| Formula | System | Theory | Remark | Energy relative to 1 perovskite SrHfO3 + 1 rock-salt SrO [meV per formula unit] |
|---|---|---|---|---|
| RP-structured Sr2HfO4 | stress-free | PBEsol | not checked against measurements | 67.2 |